r2SCAN+U gives tetragonal Ca3Mn2Si3O12 (space group I4_1/a) an electron effective mass m* of 19.00 m_0.